Simulation summary

Compound	Symmetry	Case	Theory	Energy above the competing-phase mixture (RPBE) [meV/atom]
Cu2IrO3	C2/m	compare: mixture	RPBE against the same mixture	92
LaPrN2	P3m1	compare: mixture	RPBE against the same mixture	-15
CaLi2O4Si	I-42m	compare: mixture	RPBE against the same mixture	4
O30S20Si16Sn9	C2	compare: mixture	RPBE against the same mixture	24
LaPt2Si	Cmcm	compare: mixture	RPBE against the same mixture	-34
TmPd2Sb	Fm-3m	compare: mixture	RPBE against the same mixture	81
Ni3SiV2	R-3m	compare: mixture	RPBE against the same mixture	37
Fe4Li2S7	P1	compare: mixture	RPBE against the same mixture	44
Au6SeS3	P1	compare: mixture	RPBE against the same mixture	28
Pd4Si4Y3	Immm	compare: mixture	RPBE against the same mixture	30
MgNa6S4	P63mc	compare: mixture	RPBE against the same mixture	9
RbNdBeO3	P63/mmc	compare: mixture	RPBE against the same mixture	58
BaLu2O5Zn	Pnma	compare: mixture	RPBE against the same mixture	62
NiSi2Ta2	Immm	compare: mixture	RPBE against the same mixture	-20
BiLaSb4	P21/m	compare: mixture	RPBE against the same mixture	31
Bi3Ni	Pnma	compare: mixture	RPBE against the same mixture	-26
CaCl2O8	Fddd	compare: mixture	RPBE against the same mixture	315
Co2IO6	P312	compare: mixture	RPBE against the same mixture	124
CKN	R3m	compare: mixture	RPBE against the same mixture	93